Computed values

| formula | case | method | remark | result |
|---|---|---|---|---|
| cubic Nb (111) on a rhombohedral Al2O3 (0001) substrate | - | r2SCAN+rVV10 with HSE06 band edges | this method failed a lab check: a barrier's change between two metals on one substrate | n-type Schottky barrier 3.77 eV; p-type Schottky barrier 4.43 eV |
| cubic Co2FeAl (111) on a cubic K2SnCl6 (111) substrate | - | r2SCAN+rVV10 with HSE06 band edges | this method failed a lab check: a barrier's change between two metals on one substrate | n-type Schottky barrier -0.27 eV; p-type Schottky barrier 3.97 eV |
| hexagonal NbN (10-11) on a SiO2 (100) (P41212) substrate | - | r2SCAN+rVV10 with HSE06 band edges | this method failed a lab check: a barrier's change between two metals on one substrate | n-type Schottky barrier 2.68 eV; p-type Schottky barrier 4.88 eV |
| cubic ThTe (100) on a tetragonal ZrO2 (100) substrate | - | r2SCAN+rVV10 with HSE06 band edges | this method failed a lab check: a barrier's change between two metals on one substrate | n-type Schottky barrier 0.54 eV; p-type Schottky barrier 5.15 eV |
| C substituting for Si at the C54-TiSi2(010)/Si(001) interface | 1.35 × 10¹⁴ atoms per square centimeter | HSE06 | another sort of site lies lower; an idealized interface; the same calculation in r2SCAN failed its lab check | Schottky barrier height for electrons, φBn 0.46 eV; p-type Schottky barrier height 0.69 eV |
| NiSi/Si (001) Schottky contact, with In segregated at the interface | - | r2SCAN with HSE06 band edges | this method failed its lab check | n-type Schottky barrier 0.59 eV; p-type Schottky barrier 0.53 eV |
| HfMo2/AlGaAs2 (001) Schottky contact | - | r2SCAN with HSE06 band edges | this method failed its lab check | n-type Schottky barrier 0.73 eV; p-type Schottky barrier 1.01 eV |
| amorphous Ba0.7Ti0.3O1.3 gate dielectric on 4H-SiC | - | r2SCAN with hybrid band edges | a learned potential made the glass; this method failed a lab check: barrier for electrons | band offset CBM(insulator) − CBM(semiconductor) 0.382 eV |